Computed values

At the GGA-PBEsol level, the band of the O-H stretch of OH bonded to Al and Hf (one mode per cell) at the reacting site after the step Hf-O-H* + AlMe3 → Hf-O-AlMe2* + CH4 (earlier: HfCl4 binds at O-H and loses Cl as HCl, then H2O replaces the grafted group's Cl with OH, releasing HCl (three times)) on α-cristobalite SiO2(101) with 4.9 single silanols per nm² (1.6 nm² cell) (remark: such values missed their lab check in r2SCAN+rVV10; the product may have lower forms) shows a harmonic frequency of 3758 1/cm.